Simulation summary

Task: estimate the revPBE+D3(BJ) result for neutral Ga on the In site in ordered In0.75Ga0.25N (#215) (vs. pure elements, 32 atoms/cell) (remark: doubtful: it includes the strain energy of another functional's geometry).
Answer: ΔE_f -1.21 eV

Q: What does PBEsol+D3(BJ) give for neutral Sn on the Ge site (next to 1 S and 5 Se) in ordered Sn0.5Ge0.5S0.5Se1.5 (#6) (vs. pure elements, 24 atoms/cell) (remark: doubtful: it includes the strain energy of another functional's geometry)?
A: The ΔE_f is -0.70 eV.

Q: What does r2SCAN+rVV10 give for neutral Sn on the Se site in Sn2GeSeTe2 (#156) (vs. pure elements, 24 atoms/cell) (remark: doubtful: it includes the strain energy of another functional's geometry)?
A: The ΔE_f is 1.60 eV.

Q: What does r2SCAN give for a neutral Cs-on-Rb antisite in CsRbKCrF6 (F-43m) (40-atom cell, from the pure elements)?
A: The ΔE_f is -0.15 eV.

Task: estimate the MACE-MPA-0+D3(BJ) (machine-learned potential) result for a neutral vacancy on the N sublattice in willemite-II Si3N4 (28-atom supercell, N-rich conditions).
Answer: ΔE_f 4.63 eV

Q: What does vdW-DF-cx give for neutral H in an interstitial position in Cu (#225) (vs. pure elements, 27 atoms/cell) (remark: doubtful: it includes the strain energy of another functional's geometry)?
A: The ΔE_f is 0.42 eV.

Q: What does PBE+D3(BJ) give for a neutral S vacancy (site 3 of 7) in W2Mo2S7Se (Pm) (24-atom cell, from the pure elements)?
A: The ΔE_f is 3.43 eV.

Q: What does PET-OMat-S (machine-learned potential) give for neutral Se on the S site in a sheet of WSSe (vs. pure elements, 36 atoms/cell)?
A: The ΔE_f is 0.37 eV.